With PBEsol+DMFT, we obtain for tetragonal Sc₁₂FeAl₃ (space group No. 123) a largest long-lived d-shell local moment in the paramagnetic state of 1.854 Bohr magnetons and a maximum instantaneous local moment of a d shell of 2.421 Bohr magnetons.
Calculations on a neutral Nb-on-Pt antisite in Nb6WPt (space group I4/mmm) (32-atom cell) with DFT (r2SCAN) yield an average outward breathing displacement of the defect's nearest neighbours of -0.005 Å and a maximum displacement of a host atom from its unrelaxed position of 0.029 Å.
With DFT (r2SCAN), we obtain for Zr_V (12-fold site) in monoclinic V₃Mo₃B₄ (space group No. 5) (1 out of 9) a DOS near EF (about ±0.4 eV) of 0.411 states/eV per atom.
With PET-OMat-S (machine-learned potential), we obtain for the (11-20) surface of CoNi (space group P-6m2) (7.4 Å film) a surface energy σ of 2.52 J m⁻².
Calculations on the (112̄0) face of hexagonal SrAl₂ (space group No. 191) (t_film = 13.9 Å) with DFT-PBEsol yield a mean nearest-neighbour distance of 2.896 Å, a slab thickness between the outermost nuclei of 11.99 Å and a minimum atomic pair distance r_min of 2.631 Å.
Calculations on the (110) surface of Au2Cu8Ge (space group C2/m) (9.6 Å film) with DFT (LDA) (remark: doubtful: it includes the strain energy of another functional's geometry) yield a surface energy σ of 1.60 J m⁻².
Calculations on monoclinic Pd₃Cu₂ (space group No. 12) with HISS yield a calculated VBM–CBM gap of 0.00 eV.
Calculations on Mg3HgTe4 (space group P-43m) with r2SCANh yield a calculated largest gap near EF of 2.067 eV and a calculated energy gap between occupied and unoccupied states of 2.067 eV.
Calculations on V_Ge⁰ (9-fold site) in tetragonal Ca₅Ge₃H (space group No. 140) (36-site supercell, all Δμ = 0 relative to the elemental phases) with hybrid DFT (HSE06) (remark: doubtful: it includes the strain energy of another functional's geometry) yield an E_form of 0.95 eV.
Calculations on trigonal Bi₃Te₂Se (space group No. 164) with r2SCAN+rVV10 yield a lattice constant a of 4.351 Å and a lattice parameter c of 24.31 Å.
With MACE-MPA-0 (machine-learned potential), we obtain for Y_Al⁰ in trigonal Y₃IrPd₂Al₃ (space group No. 157) (27-site supercell, all Δμ = 0 relative to the elemental phases) an E_form of 1.03 eV.
With r2SCAN+SOC, we obtain for Hᵢ⁰ in monoclinic BaMg₄In₈ (space group No. 12) (cell size N_atoms = 26) a DOS near EF (about ±0.4 eV) of 0.359 states/eV per atom.
With hybrid DFT (HSE06), we obtain for a neutral Rh-on-Ti antisite in TiRh2Si (space group I4/mmm) (32-atom cell) a DOS near EF (about ±0.4 eV) of 0.263 states/eV per atom.
Calculations on V_Se⁰ (site 2 of 3) in monoclinic Zn₄SSe₃ (space group No. 8) (32-site supercell, all Δμ = 0 relative to the elemental phases) with DFT-PBEsol yield an E_form of 3.36 eV.
With TASK, we obtain for the (100) face of tetragonal CsNaPo (space group No. 129) (t_film = 13.4 Å) a valence band maximum below the vacuum level of 3.68 eV.
With DFT-PBEsol, we obtain for Sn_Ga (site 1 of 5) in orthorhombic Ba₂CuGa₇ (space group No. 35) (1 out of 21) (remark: doubtful) a DOS near EF (about ±0.4 eV) of 0.339 states/eV per atom.
Calculations on the (110) surface of SnSe (space group I4/mmm) (12.1 Å film) with hybrid DFT (HSE06) yield a calculated VBM–CBM gap of 0.44 eV. As measured, bulk SnSe (Pnma) has a band gap of 0.9 eV (approximate).
With BEEF-vdW, we obtain for monoclinic Ca₃Ni₂Ga₃ (space group No. 11) a DOS near EF (about ±0.4 eV) of 0.630 states/eV per atom.
Calculations on N_O in monoclinic BaH₄O₂Br₂ (space group No. 15) (1 out of 16) with DFT-PBEsol (remark: doubtful: two programs disagree under PBEsol) yield a maximum spin magnetic moment on a single atom of 0.274 Bohr magnetons.
With DFT-PBEsol, we obtain for Cd substituting for Zn in a sheet of ZnPS3 (1 in 6) a lattice constant a of 5.928 Å, a b of 6.032 Å, a thickness t measured between outermost atomic centres of 4.215 Å, an average bond length at the dopant site (4 nearest neighbors) of 2.661 Å and a relative change in area per atom of -0.013 %.
Calculations on N_O (site 1 of 4) in orthorhombic K₂ZnSi₂O₆ (space group No. 20) (1 out of 24) with hybrid DFT (HSE06) (remark: doubtful) yield a calculated largest gap near EF of 2.919 eV.
Calculations on rhombohedral Nb₄Rh (space group No. 166) with DFT (r2SCAN) yield a heat of formation of -0.18 eV/atom.
Calculations on the (101̄0) face of hexagonal LaRhIn (space group No. 189) (t_film = 13.1 Å) with MS0 yield an E_vac − EF of 2.74 eV.
Calculations on the (001) surface of BaPt4In6 (space group I-42m) (14.9 Å film) with optB88-vdW yield a DOS near EF (about ±0.2 eV) of 0.487 states/eV per atom.
With DFT (r2SCAN), we obtain for orthorhombic HfPt₇ (space group No. 69) a DOS near EF (about ±0.4 eV) of 0.791 states/eV per atom.
With hybrid DFT (HSE06), we obtain for the (100) surface of Sr2MgZnBi4 (space group I-4m2) (4.5 Å film) an E_vac − E_CBM of 3.42 eV.
Calculations on tetragonal ScZrRuIn (space group No. 99) with DFT-PBEsol (remark: without LO-TO splitting) yield a highest optical phonon frequency at Γ of 265 cm-1.
With DFT (LDA), we obtain for Ga_Sn in orthorhombic SnGe₄ (space group No. 74) (1 out of 6) a DOS near EF (about ±0.4 eV) of 0.130 states/eV per atom.
With DFT (r2SCAN), we obtain for the (100) face of orthorhombic Ag₂GeO₃ (space group No. 36) (t_film = 14.5 Å) a mean nearest-neighbour distance of 1.907 Å, a slab thickness between the outermost nuclei of 12.84 Å and a minimum atomic pair distance r_min of 1.736 Å.
With hybrid DFT (HSE06), we obtain for Sc_Co in C15 TiCo₂ (1 out of 16) a DOS near EF (about ±0.4 eV) of 0.869 states/eV per atom.
Calculations on perovskite GdScO₃ with PBEsol+SOC yield a net spin moment of 1.39 μB/atom.
Calculations on orthorhombic CoAg₃Ti₄ (space group No. 21) with DFT-PBEsol yield an average volume per atom of 15.5 A^3/atom.